Computed values

SnIn4Se4 (Pa-3, No. 205) | r2SCAN+rVV10 | normalized first moment of the occupied Sn 5p projected density of states about the VBM -1.69 eV | occupation n_4p per Se atom 4.5 | normalized first moment of the occupied Se 4p projected density of states about the VBM -2.25 eV
K2SrUSe4 (P2/m) | r2SCAN+rVV10 | normalized first moment of the occupied Se 4p projected density of states about the VBM -2.24 eV
Cs4Sb2Se5 (Cm, No. 8) | r2SCAN+rVV10 | normalized first moment of the occupied Se 4p projected density of states about the VBM -1.27 eV
ZnLaKS3 (Pnma, No. 62) | r²SCAN | normalized first moment of the occupied Zn 3d projected density of states about the VBM -6.07 eV | occupation n_3p per S atom 5.0 | normalized first moment of the occupied S 3p projected density of states about the VBM -1.66 eV
Na3GeTe3 (P21/c, No. 14) | r2SCAN+rVV10 | normalized first moment of the occupied Te 5p projected density of states about the VBM -1.38 eV
Pb4Te3I2 (C2/m, No. 12) | r2SCAN+rVV10 | normalized first moment of the occupied Te 5p projected density of states about the VBM -1.87 eV | occupation n_5p per I atom 5.3 | normalized first moment of the occupied I 5p projected density of states about the VBM -2.39 eV
Sn2Ba3As4 (C2/c, No. 15) | r2SCAN+rVV10 | normalized first moment of the occupied As 4s projected density of states about the VBM -9.75 eV | occupation n_4p per As atom 4.4 | normalized first moment of the occupied As 4p projected density of states about the VBM -1.55 eV
Zn2InCr3S8 (R-3m) | r²SCAN | normalized first moment of the occupied Cr 3d projected density of states about the VBM -1.91 eV | occupation n_3p per S atom 4.8 | normalized first moment of the occupied S 3p projected density of states about the VBM -2.62 eV
PuAgK2Cl6 (P21/c, No. 14) | r2SCAN+U | normalized first moment of the occupied Pu 5f projected density of states about the VBM -0.52 eV | occupation n_3p per Cl atom 5.5 | normalized first moment of the occupied Cl 3p projected density of states about the VBM -2.81 eV
HgIn2S4 (Fd-3m) | r²SCAN | normalized first moment of the occupied S 3p projected density of states about the VBM -2.02 eV
PbHS (P21/c) | r2SCAN+rVV10 | normalized first moment of the occupied S 3p projected density of states about the VBM -1.94 eV
V2PbCl6 (P-31m, No. 162) | r2SCAN+U+rVV10 | normalized first moment of the occupied Cl 3p projected density of states about the VBM -3.76 eV
LiAgSnBr4 (Imma) | r2SCAN+rVV10 | normalized first moment of the occupied Br 4p projected density of states about the VBM -2.50 eV
SnK2HBr5 (Cmc21, No. 36) | r2SCAN+rVV10 | normalized first moment of the occupied H 1s projected density of states about the VBM -6.44 eV | occupation n_4p per Br atom 5.5 | normalized first moment of the occupied Br 4p projected density of states about the VBM -2.34 eV
SnAgLiCl6 (P-31c, No. 163) | r²SCAN | normalized first moment of the occupied Cl 3p projected density of states about the VBM -2.31 eV
Sn2Rb3I5Cl2 (I4/mmm, No. 139) | r2SCAN+rVV10 | normalized first moment of the occupied I 5p projected density of states about the VBM -2.97 eV | occupation n_3p per Cl atom 5.6 | normalized first moment of the occupied Cl 3p projected density of states about the VBM -3.55 eV
MoTlCsBr6 (P-31c, No. 163) | r2SCAN+U+rVV10 | normalized first moment of the occupied Mo 4d projected density of states about the VBM -3.10 eV | occupation n_4p per Br atom 5.4 | normalized first moment of the occupied Br 4p projected density of states about the VBM -2.33 eV
CuAl2Te3I (Cm) | r2SCAN+rVV10 | normalized first moment of the occupied Te 5p projected density of states about the VBM -3.15 eV | occupation n_5p per I atom 5.3 | normalized first moment of the occupied I 5p projected density of states about the VBM -3.34 eV
Cs2NaGaCl6 (P-3m1) | r2SCAN+rVV10 | normalized first moment of the occupied Cl 3p projected density of states about the VBM -1.16 eV
MnPbH2Cl8 (C2/m, No. 12) | r2SCAN+U+rVV10 | normalized first moment of the occupied H 1s projected density of states about the VBM -5.54 eV | occupation n_3p per Cl atom 5.4 | normalized first moment of the occupied Cl 3p projected density of states about the VBM -2.01 eV
PbCsAsS4 (P21, No. 4) | r2SCAN+rVV10 | normalized first moment of the occupied As 4s projected density of states about the VBM -12.90 eV | occupation n_4p per As atom 2.7 | occupation n_3p per S atom 4.7 | normalized first moment of the occupied S 3p projected density of states about the VBM -1.85 eV
GaPbCsTe3 (Cmcm, No. 63) | r2SCAN+rVV10 | normalized first moment of the occupied Ga 4s projected density of states about the VBM -6.82 eV | occupation n_4p per Ga atom 1.9 | occupation n_5s per Te atom 1.7 | normalized first moment of the occupied Te 5s projected density of states about the VBM -10.71 eV | occupation n_5p per Te atom 4.5 | normalized first moment of the occupied Te 5p projected density of states about the VBM -2.04 eV
HgTlCl3 (Pnma, No. 62) | r2SCAN+rVV10 | normalized first moment of the occupied Cl 3p projected density of states about the VBM -2.01 eV
ZnYFrTe3 (Cmcm, No. 63) | r2SCAN+rVV10 | normalized first moment of the occupied Te 5p projected density of states about the VBM -1.90 eV